According to r²SCAN, tetragonal Co2 Cr1 Fe1 (P4/mmm) has an absorption cross section per particle volume (C_abs/V) for a small sphere immersed in water, 400 to 700 nm of 8.3 μm²/μm³ and an absorption cross section per particle volume (C_abs/V) for a small sphere immersed in water, 700 to 1350 nm of 2.4 μm²/μm³.
According to r²SCAN, orthorhombic Mo1 Rh5 Ti6 (Cmmm) has an absorption cross section per particle volume (C_abs/V) for a small sphere immersed in water, 400 to 700 nm of 10 μm²/μm³ and an absorption cross section per particle volume (C_abs/V) for a small sphere immersed in water, 700 to 1350 nm of 4.9 μm²/μm³.
According to r²SCAN, cubic Pa1 Pt5 (F-43m) has an absorption cross section per particle volume (C_abs/V) for a small sphere immersed in water, 400 to 700 nm of 10 μm²/μm³ and an absorption cross section per particle volume (C_abs/V) for a small sphere immersed in water, 700 to 1350 nm of 2.7 μm²/μm³.
According to r²SCAN+rVV10, monoclinic As2 Cu1 Sr2 (C2/m) has an absorption cross section per particle volume (C_abs/V) for a small sphere immersed in water, 400 to 700 nm of 11 μm²/μm³ and an absorption cross section per particle volume (C_abs/V) for a small sphere immersed in water, 700 to 1350 nm of 1.6 μm²/μm³.
According to r²SCAN, ErPd2Ge (Pnma) has an absorption cross section per particle volume (C_abs/V) for a small sphere immersed in water, 400 to 700 nm of 16 μm²/μm³ and an absorption cross section per particle volume (C_abs/V) for a small sphere immersed in water, 700 to 1350 nm of 4.8 μm²/μm³.
According to r²SCAN, CaAgIn5 (P4/mmm) has an absorption cross section per particle volume (C_abs/V) for a small sphere immersed in water, 400 to 700 nm of 13 μm²/μm³ and an absorption cross section per particle volume (C_abs/V) for a small sphere immersed in water, 700 to 1350 nm of 2.6 μm²/μm³.
According to r²SCAN, ZrCu2Zn10 (Fmmm) has an absorption cross section per particle volume (C_abs/V) for a small sphere immersed in water, 400 to 700 nm of 13 μm²/μm³ and an absorption cross section per particle volume (C_abs/V) for a small sphere immersed in water, 700 to 1350 nm of 4.5 μm²/μm³.
At the r²SCAN level, tetragonal Ga1 La2 O1 Y1 (P4/mmm) shows an absorption cross section per particle volume (C_abs/V) for a small sphere immersed in water, 400 to 700 nm of 20 μm²/μm³ and an absorption cross section per particle volume (C_abs/V) for a small sphere immersed in water, 700 to 1350 nm of 4.4 μm²/μm³.
According to r²SCAN, tetragonal In5 Pd1 Zr1 (P4/mmm) has an absorption cross section per particle volume (C_abs/V) for a small sphere immersed in water, 400 to 700 nm of 13 μm²/μm³ and an absorption cross section per particle volume (C_abs/V) for a small sphere immersed in water, 700 to 1350 nm of 4.8 μm²/μm³.
According to r²SCAN, cubic B1 In2 O1 Sc6 (Fm-3m) has an absorption cross section per particle volume (C_abs/V) for a small sphere immersed in water, 400 to 700 nm of 16 μm²/μm³ and an absorption cross section per particle volume (C_abs/V) for a small sphere immersed in water, 700 to 1350 nm of 4.1 μm²/μm³.
According to r²SCAN, orthorhombic Mg2 Rh2 Sc1 (Cmmm) has an absorption cross section per particle volume (C_abs/V) for a small sphere immersed in water, 400 to 700 nm of 25 μm²/μm³ and an absorption cross section per particle volume (C_abs/V) for a small sphere immersed in water, 700 to 1350 nm of 4.4 μm²/μm³.
According to r²SCAN+rVV10, tetragonal La3 Rh1 Se2 (I4/mmm) has an absorption cross section per particle volume (C_abs/V) for a small sphere immersed in water, 400 to 700 nm of 13 μm²/μm³ and an absorption cross section per particle volume (C_abs/V) for a small sphere immersed in water, 700 to 1350 nm of 13 μm²/μm³.